{"compound": "TaCr2", "space_group": "Fd-3m", "system": "Ir(Cr) center, substitution level 1/16", "method": "PET-OMat-S (machine-learned potential)", "substitutional energy [eV]": -0.5}
{"compound": "CoPd2Sb8", "space_group": "P-1", "method": "HSE06", "remark": "doubtful: it includes the strain energy of another functional's geometry", "E_f [eV/atom]": -0.1}
{"compound": "Mg4As3", "space_group": "I-43d", "system": "Pb substituting for Mg, 1 in 16", "method": "PBEsol+SOC", "density of states within about 0.4 eV of the Fermi energy [states/eV per atom]": 0.477}
{"compound": "MnNi7", "space_group": "Fm-3m", "system": "Ti(Mn) center, substitution level 1/4", "method": "optPBE-vdW", "remark": "doubtful", "net spin magnetic moment per cell [μB]": 24.39}
{"compound": "BaPd2Al5", "space_group": "Immm", "system": "(010) surface, 18.3 Å film", "method": "r²SCAN", "work function φ [eV]": 3.4}
{"compound": "NbRuP(010) surface", "space_group": "Pnma", "system": "film 7.4 angstroms in thickness", "method": "WC", "theoretical electronic band gap [eV]": 0.0}
{"compound": "Pd2ZnIn2(100) surface", "space_group": "P4/mbm", "system": "film 10.3 angstroms in thickness", "method": "optPBE-vdW", "remark": "doubtful: it includes the strain energy of another functional's geometry", "surface energy σ [J m-2]": 1.2}
{"compound": "NbVSi", "space_group": "Pnma", "system": "(001) surface, 11.8 Å film", "method": "HSE06", "work function φ [eV]": 4.1}
{"compound": "Ti4Nb3Pd", "space_group": "Pmmm", "system": "Pd(Nb)[0] center (site 1 of 2), 32 atoms/cell", "method": "PBEsol", "density of states within about 0.4 eV of the Fermi energy [states/eV per atom]": 1.331}
{"compound": "LiNbO3-type LiUO3", "system": "Hg(Li) center, substitution level 1/8", "method": "HSE06", "remark": "doubtful", "theoretical largest Eg near the Fermi energy [eV]": 1.781}
{"compound": "La3Zn2", "space_group": "I4/mmm", "method": "PBEsol", "single-crystal elastic constant C33 [GPa]": 47.13, "single-crystal elastic constant C44 [GPa]": 27.47, "νH": 0.244, "polycrystalline P-wave velocity [km/s]": 3.135, "transverse acoustic velocity vT in polycrystalline form [km/s]": 1.824, "Debye temperature ΘD from the average sound velocity [K]": 201.4}
{"compound": "RuO2", "space_group": "Pa-3", "system": "Sc substituting for Ru, 1 in 8", "method": "PBEsol", "density of states within about 0.4 eV of the Fermi energy [states/eV per atom]": 0.575}
{"compound": "MgB", "space_group": "R-3m", "system": "V(B)[0] center, in the boron-rich limit, using a cell of 52 atoms", "method": "MACE-MPA-0 (machine-learned potential)", "E_form [eV]": 1.7}
{"compound": "CaRuSn", "system": "(100) film, about 9 Å thick (on the ordered crystal's own axes)", "method": "PBEsol", "work function φ [eV]": 3.7}
{"compound": "TaSn2S4Se2", "space_group": "P-3m1", "system": "Sn(i)[0] center, 36 atoms/cell", "method": "rVV10", "density of states within about 0.4 eV of the Fermi energy [states/eV per atom]": 0.309}
{"compound": "Y5Sn3", "space_group": "P6_3/mcm", "system": "As(Sn) center, substitution level 1/12", "method": "BEEF-vdW", "density of states within about 0.4 eV of the Fermi energy [states/eV per atom]": 0.714}